monoclinic Ag2Ni3Sn2 (space group #12), (001) surface plane, 5.0 Å film; PBEsol; computed energy gap 0.00 eV
In3As2Sb (space group I-4m2), (100) surface, 8.9 Å film; PW91; conduction band minimum below the vacuum level 3.86 eV
cubic NaIn (space group #221), (110) surface plane, 10.7 Å film; LDA (remark: doubtful: it includes the strain energy of another functional's geometry); surface energy γ 0.39 J m⁻²
tetragonal NbWC2 (space group #123); PBEsol; mass density 11.78 g/cm^3; mean nearest-neighbour (NN) spacing 2.195 Å; average nearest-neighbor distance around Nb (CN = 6) 2.197 Å; average nearest-neighbor distance around W (CN = 6) 2.197 Å
trigonal ordered WS0.5Se1.5 (space group #156), neutral S vacancy, 24-atom cell, from the pure elements; r2SCAN (remark: doubtful: it includes the strain energy of another functional's geometry); formation energy 3.50 eV
4H-Ge (space group P63/mmc), (0001) surface, 13.1 Å film, hydrogen-capped; PBEsol+D3(BJ)+SOC; ionization energy 4.22 eV
tetragonal AgPdMn2As2 (space group #115), (001) surface plane, 19.5 Å film; PBE (remark: not the ground state); total magnetic moment per atom 1.42 μB per atom
monoclinic ordered Sn0.5Ge0.5O2 (space group #13), (001) surface plane, 7.6 Å film; HSE06; computed E_g (direct) 2.308 eV
BiSbTe3, 2D sheet; PBE; conduction band minimum below the vacuum level 4.25 eV
tetragonal La2Co2AlAs (space group #99), neutral Al vacancy, 24-atom cell, from the pure elements; PBE; formation energy 2.44 eV
orthorhombic FeSbO4 (space group #22), neutral O vacancy (next to 2 Fe and 1 Sb), 36-atom cell, from the pure elements; PBE; formation energy 2.60 eV
LaY2N3 (space group P-3m1), O substituting for N (next to 3 La and 3 Y), 1 in 12; PBEsol; energy of substitution -3.70 eV
tetragonal CaIn2Si2 (space group #99), substitutional Pb on the In site (site 1 of 2), 12.5% Pb; PBEsol; average bond length at the dopant site (10 nearest neighbors) 3.307 Å; volumetric strain based on volume per atom -0.060 %
TiNbO4, (100)-oriented film, about 10 Å thick ({110} on the underlying tetragonal axes), with Se for the outermost O; PBE; density of states within about 0.2 eV of the Fermi energy 0.498 states/eV per atom; spin polarisation in the vicinity of the Fermi level 18.26 %; highest spin magnetic moment among all atomic sites 0.480 μB
CdI2-type MgI2, 2D sheet, 3 layers; LDA+SOC; computed E_g (direct) 3.225 eV
trigonal ordered MgSe0.25Te0.75 (space group #156), (11-20) surface plane, 11.3 Å film; r²SCAN+rVV10 (remark: doubtful: it includes the strain energy of another functional's geometry); surface energy γ 0.43 J m⁻²
K4ZnPAs (space group R3m), (11-20) surface, 11.3 Å film; MS2 (remark: doubtful: it includes the strain energy of another functional's geometry); surface energy γ 0.32 J m⁻²
orthorhombic tridymite (SiO2) (space group C2221), (110) surface, 13.1 Å film; PBEsol; conduction band minimum below the vacuum level 4.83 eV; vs expt.: SiO2 (amorphous): electron affinity 0.9 eV (300 K, approximate)
rhombohedral ordered Sc0.4In0.4Ga0.2N (space group #160), neutral interstitial N, 30-atom cell, from the pure elements; MACE-MPA-0 (machine-learned potential); formation energy 2.10 eV
orthorhombic ordered Hf0.5ZrTi0.5N (space group #38), (010) surface plane, 11.5 Å film; vdW-DF-C09 (remark: doubtful: it includes the strain energy of another functional's geometry); surface energy γ 2.75 J m⁻²
BiSbSeTe2 (space group P21/m), sheet, 2 layers; PBE+D3(BJ); cleavage energy E_cl 0.43 J m⁻²
monoclinic Sc4O3Se2S (space group #5), (100) surface plane, 4.4 Å film; PBE; conduction band minimum below the vacuum level 3.65 eV
tetragonal PtZnO2 (space group #129), 2D sheet, 1 layer; rev-vdW-DF2; ionization energy 5.86 eV
TiNbC2 (space group P4/mmm), (110) surface, 8.8 Å film; r2SCAN; electron work function 3.80 eV
NaMgVO4 (space group Cmcm); rSCAN; computed energy gap 3.81 eV
monoclinic La4N3H3 (space group #10), (100) surface plane, 12.0 Å film; PBEsol; computed energy gap 1.39 eV
trigonal ScInAlN3 (space group #156), (11-20) surface plane, 6.2 Å film; PBE (remark: doubtful: it includes the strain energy of another functional's geometry); surface energy γ 1.96 J m⁻²
orthorhombic Fe2CoNi (space group #51); PBEsol; total magnetic moment per atom 1.73 μB per atom
rhombohedral Ni3Au2 (space group #166), (10-11) surface plane, 9.4 Å film; PBEsol; mean nearest-neighbour (NN) spacing 2.468 Å; height difference between the highest and lowest nuclei in the film 8.917 Å; smallest interatomic separation 2.303 Å
orthorhombic ordered W0.5Mo0.5Ge0.5Si1.5 (space group #38); PBE; computed energy gap 0.00 eV
monoclinic ordered Hf0.5Zr0.5O2 (space group #11), (010) surface plane, 3.6 Å film; PBEsol; ionization energy 6.26 eV
tetragonal ordered PbS0.75Se0.25 (space group #139); PBE; lattice parameter along the a axis 6.076 Å; lattice constant c 12.09 Å